Computed values

Formula & Theory & Remark & Thermochemical threshold energy at 0 K [eV] \\
\hline
gas-phase ion-pair formation e⁻ + Ga(NHMe)3 → Ga(NHMe)2⁻ + NHMe⁺ (rearranged) + e⁻ & B2GP-PLYP-D3(BJ)//ωB97X-D3(BJ) & not checked against measurements & 7.98 \\